Q: What does TM give for Ni2In-type Mg2Sn in P63/mmc?
A: The ΔHf is -0.09 eV atom⁻¹.
When Mg2Sn (Fm-3m) is measured, the formation enthalpy is -76.57 kJ/mol, or -0.2645 eV/atom.

Q: What does optB88-vdW give for In3GaP3Sb in Pmm2 (remark: doubtful: it includes the strain energy of another functional's geometry)?
A: The ΔHf is -0.17 eV atom⁻¹.

Q: What does PBEsol+D3(BJ) give for Ga3AlP2Sb2 in P3m1 (remark: doubtful: it includes the strain energy of another functional's geometry)?
A: The ΔHf is -0.16 eV atom⁻¹.

Task: estimate the r2SCAN+D3(BJ) result for Ba4Te3O in Pm-3m.
Answer: ΔHf -1.96 eV atom⁻¹

Task: estimate the DFT-LDA result for La4Se3SAt4 in Cm (remark: doubtful: it includes the strain energy of another functional's geometry).
Answer: ΔHf -1.83 eV atom⁻¹

Q: What does DFT-LDA give for YZrCu2In2 in P-6m2?
A: The ΔHf is -0.38 eV atom⁻¹.

Q: What does RPA@r2SCAN give for gallium nitride in P63/mmc?
A: The ΔHf is -0.01 eV atom⁻¹.
Experiment gives GaN (P63mc) a formation enthalpy of -37.7 kcal/mol, or -0.817 eV/atom (N2 equilibrium pressure).

Q: What does HSE give for Mg2CoZn2In in C2/m?
A: The ΔHf is 0.05 eV atom⁻¹.

Q: What does LAK give for VPt2S5Se in P3m1 (remark: doubtful: it includes the strain energy of another functional's geometry)?
A: The ΔHf is -0.60 eV atom⁻¹.

Task: estimate the r²SCAN result for BaCaFe in P21/m.
Answer: ΔHf 0.29 eV atom⁻¹

Task: estimate the BEEF-vdW result for MnZnSn2O6 in R3.
Answer: ΔHf -1.58 eV atom⁻¹

Q: What does GGA-PBEsol give for VRe in Pm-3m?
A: The ΔHf is -0.36 eV atom⁻¹.

Task: estimate the r2SCAN+rVV10 result for FrLiS in Cmcm.
Answer: ΔHf -1.22 eV atom⁻¹

Task: estimate the MS-B86bl result for Ti2PdSi2 in P4/mbm.
Answer: ΔHf -0.80 eV atom⁻¹

Task: estimate the r²SCAN result for Ga2AsTe in R-3m.
Answer: ΔHf -0.15 eV atom⁻¹

Q: What does SCAN give for InAlPBi in P-4m2 (remark: doubtful: it includes the strain energy of another functional's geometry)?
A: The ΔHf is -0.17 eV atom⁻¹.

Task: estimate the rev-vdW-DF2 result for cubic copper nitride.
Answer: ΔHf 0.29 eV atom⁻¹
Experimentally, it has a formation enthalpy of 75 kJ/mol, or 0.194 eV/atom (298 K).

Task: estimate the GGA-PBEsol result for Fr4BiAsSb4 in Fmm2.
Answer: ΔHf -0.29 eV atom⁻¹

Task: estimate the HSE result for LuAgO in P4/nmm.
Answer: ΔHf -2.08 eV atom⁻¹

Task: estimate the r2SCAN+rVV10 result for CaSnBr4 in C2/m.
Answer: ΔHf -1.75 eV atom⁻¹

Q: What does HSE give for CaNiLiGa in R3m?
A: The ΔHf is -0.29 eV atom⁻¹.

Q: What does DFT-LDA give for LuSc2InGaN5 in Imm2 (remark: doubtful: it includes the strain energy of another functional's geometry)?
A: The ΔHf is -1.37 eV atom⁻¹.

Q: What does r²SCAN give for Rb2ZrClI5 in I4mm?
A: The ΔHf is -1.68 eV atom⁻¹.

Q: What does r2SCAN-L give for LaCuGa in Imm2 (remark: doubtful: it includes the strain energy of another functional's geometry)?
A: The ΔHf is -0.51 eV atom⁻¹.